DFT results

Task: estimate the r2SCAN result for Hf3CrNi12 (P4/mmm, No. 123).
Answer: magnetisation μ_0M 0.16 T and P(E_F) 89 %

Task: estimate the r2SCAN result for Y2Pt3In5 (Cmc21, No. 36).
Answer: mean atoms-in-molecules (AIM) basin volume for Y 16.1 Å³, mean atoms-in-molecules (AIM) basin volume for Pt 26.7 Å³ and mean atoms-in-molecules (AIM) basin volume for In 20.5 Å³

Task: estimate the r2SCAN result for RbV2SbO8 (C2/m, No. 12).
Answer: electron effective mass m* 2.70 m_0

Q: What does r2SCAN give for Ba(ClO3)2·H2O (C2/c, No. 15)?
A: The electron occupation of the 2p subshell per oxygen atom is 4.8 and the normalized first moment of the occupied O 2p projected density of states about the VBM is -2.77 eV.

Q: What does r2SCAN give for Y6CuAl2 (P42/mnm, No. 136)?
A: The product of resistivity and electron mean free path along the least favourable axis is 46.7 ×10⁻¹⁶ Ω m².

Task: estimate the r2SCAN result for La2CoRuGe2 (P-4m2).
Answer: first-neighbor distance r(Co–Ge) 2.47 Å, first-neighbor distance r(Ru–Ge) 2.47 Å and first-neighbor distance r(La–Co) 3.06 Å

Q: What does r2SCAN give for NdCuS2 (P21/c, No. 14)?
A: The 44 component of the elastic stiffness tensor in Voigt notation is 46.1 GPa, the 55 component of the elastic stiffness tensor in Voigt notation is 37.9 GPa, the 66 component of the elastic stiffness tensor in Voigt notation is 53.7 GPa, the 15 component of the elastic stiffness tensor in Voigt notation is 4.0 GPa, the 25 component of the elastic stiffness tensor in Voigt notation is -1.9 GPa and the 35 component of the elastic stiffness tensor in Voigt notation is -5.3 GPa.

Q: What does r2SCAN+U give for PbNi(SeO3)2 (Pnma)?
A: The net magnetization is 0.00 Bohr magnetons per atom.

Task: estimate the r2SCAN result for BaMgAlGe2 (I-4m2, No. 119).
Answer: unscreened Drude plasma frequency ħω_p 3.74 eV, unscreened plasma energy (minimum over polarisation directions) 2.97 eV, lowest plasmon energy 12.29 eV, percentage of solar radiation absorbed by an opaque slab 52 %, visible light transmittance of a 10 nm film 23 % and width of the hyperbolic frequency range 0.00 eV

Q: What does r2SCAN give for Ca2AgAl6 (C2/m, No. 12)?
A: The 44 component of the elastic stiffness tensor in Voigt notation is 40.8 GPa, the 55 component of the elastic stiffness tensor in Voigt notation is 39.5 GPa, the 66 component of the elastic stiffness tensor in Voigt notation is 41.5 GPa, the 15 component of the elastic stiffness tensor in Voigt notation is 16.7 GPa, the 25 component of the elastic stiffness tensor in Voigt notation is -2.6 GPa and the 35 component of the elastic stiffness tensor in Voigt notation is -5.1 GPa.

Task: estimate the r2SCAN result for V3FePd12 (P4/mmm, No. 123).
Answer: calculated energy band gap 0.00 eV

Q: What does HSE06 give for AgScTe2 (P-3m1, No. 164)?
A: The calculated energy band gap is 0.82 eV.